Computed values

Task: estimate the r²SCAN result for tetragonal SrAgGaGe2 [I-4m2].
Answer: absorption of a small sphere in water (400 to 700 nm) 13 μm²/μm³ and absorption of a small sphere in water (700 to 1350 nm) 6.2 μm²/μm³

Task: estimate the r²SCAN result for monoclinic Ac2MnSbS6 [P21/c].
Answer: volume 24.1 Å³/atom

Q: What does r²SCAN give for rhombohedral AgZnF3 [R-3c]?
A: The density is 6.16 g/cm³.

Task: estimate the r²SCAN result for hexagonal Zr4AuSnC2 [P-6m2].
Answer: resistivity times mean free path along worst axis 30.3 ×10⁻¹⁶ Ω m² and spin polarisation of current -2 %

Task: estimate the r²SCAN+rVV10 result for K9BiP4S16 [P21212].
Answer: mean electron mass 16.00 m_e

Q: What does r²SCAN give for Y2Cu3ZnGa4 [P-4m2]?
A: The resistivity times mean free path along worst axis is 14.4 ×10⁻¹⁶ Ω m².

Q: What does r²SCAN give for rhombohedral NaAgCl2 [R-3m]?
A: The hole mass (in the ab plane) is 3.0 m_e and the hole mass (along c) is 2.0 m_e.

Q: What does r²SCAN give for monoclinic Ti8Mo2Ir [C2/m]?
A: The reflectance (450 nm) is 53 %, the reflectance (550 nm) is 55 %, the reflectance (633 nm) is 56 % and the reflectance (650 nm) is 56 %.

Q: What does r²SCAN give for Ba3Ag2PuO9 [P-3m1]?
A: The mean Bader charge (Ag) is 1.11 e, the mean Bader charge (Ba) is 1.62 e, the mean Bader charge (Pu) is 2.65 e and the mean Bader charge (O) is -1.08 e.

Task: estimate the r²SCAN+U result for Tl4VF7 [C2/m].
Answer: mean Bader basin volume (Tl) 30.2 Å³, mean Bader basin volume (V) 7.7 Å³ and mean Bader basin volume (F) 14.7 Å³

Task: estimate the r²SCAN result for MnFeAs [P-62m] (remark: metallic, and in good metals electrons carry most of the heat).
Answer: bulk over shear modulus 1.77, longitudinal sound speed 4.51 km/s, transverse sound speed 2.56 km/s, mean sound speed 2.85 km/s, Debye temperature 351 K and minimum lattice thermal conductivity 0.92 W/(m K)

Q: What does r²SCAN+U give for monoclinic Cu3Fe2(SeO3)6 [P21/c]?
A: The hole mass (at 5° from [10−1]) is 7.4 m_e, the hole mass (along b) is 40 m_e and the hole mass (at 25° from the normal to the bc plane) is 40 m_e.